Simulation summary

At the DFT (r2SCAN) level, Ir4Ge3B (space group Pm, no. 6) (slab: large) (remark: +0.90 eV on another face) shows a r2SCAN adsorption energy difference (H2O minus NH3) of 0.69 eV.